[LDA] SnSi4C3Ge2 [R3m] (remark: doubtful: it includes the strain energy of another functional's geometry): formation energy per atom = 0.1 eV per atom
[MS2] CaO3W [Pm-3m] (remark: doubtful: it includes the strain energy of another functional's geometry): formation energy per atom = -2.3 eV per atom
[LDA] CoRu [Cmmm] (remark: doubtful: it includes the strain energy of another functional's geometry): formation energy per atom = 0.5 eV per atom
[rev-vdW-DF2] AgAu3O8 [Amm2]: formation energy per atom = 0.1 eV per atom